First-principles data

Fm-3m KBr(110)/F-43m CdTe(110) interface, coincidence cell 2 by r²SCAN+rVV10 with HSE06 band edges => valence band offset (KBr relative to CdTe) -2.38 eV, conduction band offset (KBr relative to CdTe) 1.84 eV
Fd-3m ZnGa2O4(100) on C2/c Li3TaO4(001) by r²SCAN+rVV10 with HSE06 band edges => valence band offset (ZnGa2O4 relative to Li3TaO4) -0.932 eV, conduction band offset (ZnGa2O4 relative to Li3TaO4) -2.67 eV
I-42d CuGaS2(110)/F-43m BeSe(110) interface by r²SCAN+rVV10 with HSE06 band edges => valence band offset (CuGaS2 relative to BeSe) 0.403 eV, conduction band offset (CuGaS2 relative to BeSe) -0.749 eV
I4/mmm BaO2(001) on R-3m GeSb2Te4(0001) by r²SCAN+rVV10 with HSE06 band edges => valence band offset (BaO2 relative to GeSb2Te4) -1.08 eV, conduction band offset (BaO2 relative to GeSb2Te4) 2.55 eV